DFT-r2SCAN predicts that orthorhombic Ba1 Cu1 O3 Sr1 (Imm2) has a 44 component of the elastic stiffness tensor in Voigt notation of 57.7 GPa, a 55 component of the elastic stiffness tensor in Voigt notation of 36.8 GPa and a 66 component of the elastic stiffness tensor in Voigt notation of 47.5 GPa.

r2SCAN+rVV10 predicts that tetragonal Cl7 Mg2 Rb3 (I4/mmm) has a 11 component of the elastic stiffness tensor in Voigt notation of 57.6 GPa, a 12 component of the elastic stiffness tensor in Voigt notation of 15.7 GPa, a 13 component of the elastic stiffness tensor in Voigt notation of 17.0 GPa, a 33 component of the elastic stiffness tensor in Voigt notation of 55.4 GPa, a 44 component of the elastic stiffness tensor in Voigt notation of 8.1 GPa and a 66 component of the elastic stiffness tensor in Voigt notation of 19.1 GPa.

r2SCAN+rVV10 gives monoclinic Ag2 S1 Se2 Te1 (Cc) a 46 component of the elastic stiffness tensor in Voigt notation of -2.4 GPa.

DFT-r2SCAN gives cubic Fe4 Sb12 Sc1 (Im-3) a 11 component of the elastic stiffness tensor in Voigt notation of 173 GPa, a 12 component of the elastic stiffness tensor in Voigt notation of 24.8 GPa and a 44 component of the elastic stiffness tensor in Voigt notation of 41.3 GPa.

DFT-r2SCAN gives Cr4As3P (Pmm2) a 11 component of the elastic stiffness tensor in Voigt notation of 190 GPa, a 12 component of the elastic stiffness tensor in Voigt notation of 78.8 GPa, a 13 component of the elastic stiffness tensor in Voigt notation of 59.8 GPa, a 22 component of the elastic stiffness tensor in Voigt notation of 157 GPa, a 23 component of the elastic stiffness tensor in Voigt notation of 87.6 GPa and a 33 component of the elastic stiffness tensor in Voigt notation of 155 GPa.

r2SCAN+rVV10 gives orthorhombic La3 Mg1 O1 (Cmmm) a 11 component of the elastic stiffness tensor in Voigt notation of 86.6 GPa, a 12 component of the elastic stiffness tensor in Voigt notation of 29.5 GPa, a 13 component of the elastic stiffness tensor in Voigt notation of 29.1 GPa, a 22 component of the elastic stiffness tensor in Voigt notation of 77.4 GPa, a 23 component of the elastic stiffness tensor in Voigt notation of 41.4 GPa and a 33 component of the elastic stiffness tensor in Voigt notation of 93.6 GPa.

DFT-r2SCAN predicts that tetragonal Pt2 Sc1 Sr1 Ti1 (I-4m2) has a 11 component of the elastic stiffness tensor in Voigt notation of 137 GPa, a 12 component of the elastic stiffness tensor in Voigt notation of 80.4 GPa, a 13 component of the elastic stiffness tensor in Voigt notation of 74.6 GPa, a 33 component of the elastic stiffness tensor in Voigt notation of 124 GPa, a 44 component of the elastic stiffness tensor in Voigt notation of 30.8 GPa and a 66 component of the elastic stiffness tensor in Voigt notation of 39.7 GPa.

r2SCAN+rVV10 predicts that monoclinic Cs1 Rb1 Se5 (Cm) has a 46 component of the elastic stiffness tensor in Voigt notation of -4.7 GPa.

r2SCAN+rVV10 predicts that rhombohedral platinum(IV) selenide (PtSe₂) (R-3m) has a 11 component of the elastic stiffness tensor in Voigt notation of 146 GPa, a 12 component of the elastic stiffness tensor in Voigt notation of 49.2 GPa, a 13 component of the elastic stiffness tensor in Voigt notation of 16.3 GPa, a 33 component of the elastic stiffness tensor in Voigt notation of 35.2 GPa, a 44 component of the elastic stiffness tensor in Voigt notation of 8.2 GPa and a 14 component of the elastic stiffness tensor in Voigt notation of -1.6 GPa.

DFT-r2SCAN gives orthorhombic Mo3 Nb4 Rh1 (Pmmm) a 11 component of the elastic stiffness tensor in Voigt notation of 370 GPa, a 12 component of the elastic stiffness tensor in Voigt notation of 153 GPa, a 13 component of the elastic stiffness tensor in Voigt notation of 155 GPa, a 22 component of the elastic stiffness tensor in Voigt notation of 328 GPa, a 23 component of the elastic stiffness tensor in Voigt notation of 197 GPa and a 33 component of the elastic stiffness tensor in Voigt notation of 327 GPa.

DFT-r2SCAN gives RbMn(CN)3 (P21/c) a 44 component of the elastic stiffness tensor in Voigt notation of 9.0 GPa, a 55 component of the elastic stiffness tensor in Voigt notation of 6.7 GPa, a 66 component of the elastic stiffness tensor in Voigt notation of 23.2 GPa, a 15 component of the elastic stiffness tensor in Voigt notation of 0.0 GPa, a 25 component of the elastic stiffness tensor in Voigt notation of 0.7 GPa and a 35 component of the elastic stiffness tensor in Voigt notation of -2.3 GPa.

DFT-r2SCAN predicts that monoclinic Al2 Cu1 La8 (C2/m) has a 46 component of the elastic stiffness tensor in Voigt notation of 2.1 GPa.

DFT-r2SCAN gives Ca5Ag2Cd (I4/mcm) a 11 component of the elastic stiffness tensor in Voigt notation of 47.1 GPa, a 12 component of the elastic stiffness tensor in Voigt notation of 23.5 GPa, a 13 component of the elastic stiffness tensor in Voigt notation of 23.7 GPa, a 33 component of the elastic stiffness tensor in Voigt notation of 39.2 GPa, a 44 component of the elastic stiffness tensor in Voigt notation of 17.3 GPa and a 66 component of the elastic stiffness tensor in Voigt notation of 18.2 GPa.

DFT-r2SCAN gives tetragonal Ca1 Pd2 Si2 (P4/nmm) a 11 component of the elastic stiffness tensor in Voigt notation of 169 GPa, a 12 component of the elastic stiffness tensor in Voigt notation of 62.2 GPa, a 13 component of the elastic stiffness tensor in Voigt notation of 102 GPa, a 33 component of the elastic stiffness tensor in Voigt notation of 164 GPa, a 44 component of the elastic stiffness tensor in Voigt notation of 47.3 GPa and a 66 component of the elastic stiffness tensor in Voigt notation of 28.9 GPa.

DFT-r2SCAN gives tetragonal Au2 Ho1 Si2 (I4/mmm) a 11 component of the elastic stiffness tensor in Voigt notation of 187 GPa, a 12 component of the elastic stiffness tensor in Voigt notation of 76.9 GPa, a 13 component of the elastic stiffness tensor in Voigt notation of 112 GPa, a 33 component of the elastic stiffness tensor in Voigt notation of 205 GPa, a 44 component of the elastic stiffness tensor in Voigt notation of 64.0 GPa and a 66 component of the elastic stiffness tensor in Voigt notation of 28.4 GPa.

r2SCAN+rVV10 predicts that monoclinic Mn1 S4 Zr1 (P2/m) has a 44 component of the elastic stiffness tensor in Voigt notation of 10.3 GPa, a 55 component of the elastic stiffness tensor in Voigt notation of 9.9 GPa, a 66 component of the elastic stiffness tensor in Voigt notation of 50.5 GPa, a 15 component of the elastic stiffness tensor in Voigt notation of 4.4 GPa, a 25 component of the elastic stiffness tensor in Voigt notation of -3.4 GPa and a 35 component of the elastic stiffness tensor in Voigt notation of 0.6 GPa.

DFT-r2SCAN gives ZrAs2 (Pnma) a 11 component of the elastic stiffness tensor in Voigt notation of 212 GPa, a 12 component of the elastic stiffness tensor in Voigt notation of 75.7 GPa, a 13 component of the elastic stiffness tensor in Voigt notation of 63.6 GPa, a 22 component of the elastic stiffness tensor in Voigt notation of 205 GPa, a 23 component of the elastic stiffness tensor in Voigt notation of 66.5 GPa and a 33 component of the elastic stiffness tensor in Voigt notation of 226 GPa.

r2SCAN+rVV10 predicts that triclinic I1 Ta1 Te4 (P-1) has a 11 component of the elastic stiffness tensor in Voigt notation of 84.3 GPa, a 12 component of the elastic stiffness tensor in Voigt notation of 9.8 GPa, a 13 component of the elastic stiffness tensor in Voigt notation of 8.1 GPa, a 22 component of the elastic stiffness tensor in Voigt notation of 25.4 GPa, a 23 component of the elastic stiffness tensor in Voigt notation of 17.6 GPa and a 33 component of the elastic stiffness tensor in Voigt notation of 31.5 GPa.

r2SCAN+U gives triclinic Mn2 O10 P3 (P-1) a 24 component of the elastic stiffness tensor in Voigt notation of 1.3 GPa, a 25 component of the elastic stiffness tensor in Voigt notation of 1.9 GPa, a 26 component of the elastic stiffness tensor in Voigt notation of 17.1 GPa, a 34 component of the elastic stiffness tensor in Voigt notation of 16.3 GPa, a 35 component of the elastic stiffness tensor in Voigt notation of 10.0 GPa and a 36 component of the elastic stiffness tensor in Voigt notation of 16.6 GPa.

r2SCAN+U gives graftonite iron(II) orthophosphate (P2₁/c) a 46 component of the elastic stiffness tensor in Voigt notation of 6.9 GPa.

DFT-r2SCAN predicts that monoclinic Dy1 F7 Pt1 (P2₁/c) has a 11 component of the elastic stiffness tensor in Voigt notation of 106 GPa, a 12 component of the elastic stiffness tensor in Voigt notation of 30.9 GPa, a 13 component of the elastic stiffness tensor in Voigt notation of 51.7 GPa, a 22 component of the elastic stiffness tensor in Voigt notation of 72.6 GPa, a 23 component of the elastic stiffness tensor in Voigt notation of 49.4 GPa and a 33 component of the elastic stiffness tensor in Voigt notation of 109 GPa.

DFT-r2SCAN gives orthorhombic Gd1 La7 O12 (I2₁2₁2₁) a 44 component of the elastic stiffness tensor in Voigt notation of 50.7 GPa, a 55 component of the elastic stiffness tensor in Voigt notation of 50.5 GPa and a 66 component of the elastic stiffness tensor in Voigt notation of 51.6 GPa.

r2SCAN+rVV10 gives orthorhombic Ga1 In1 Se5 Sr2 (Cmc2₁) a 11 component of the elastic stiffness tensor in Voigt notation of 107 GPa, a 12 component of the elastic stiffness tensor in Voigt notation of 33.6 GPa, a 13 component of the elastic stiffness tensor in Voigt notation of 28.6 GPa, a 22 component of the elastic stiffness tensor in Voigt notation of 46.5 GPa, a 23 component of the elastic stiffness tensor in Voigt notation of 38.7 GPa and a 33 component of the elastic stiffness tensor in Voigt notation of 69.0 GPa.

DFT-r2SCAN predicts that hexagonal Al3 La3 Rh1 Si2 (P-62m) has a 11 component of the elastic stiffness tensor in Voigt notation of 111 GPa, a 12 component of the elastic stiffness tensor in Voigt notation of 52.7 GPa, a 13 component of the elastic stiffness tensor in Voigt notation of 62.6 GPa, a 33 component of the elastic stiffness tensor in Voigt notation of 165 GPa and a 44 component of the elastic stiffness tensor in Voigt notation of 76.6 GPa.